Calculated properties

* rhombohedral Rb2RhTe3O12 (R-3m, no. 166): HSE06 hybrid DFT theoretical band gap 1.66 eV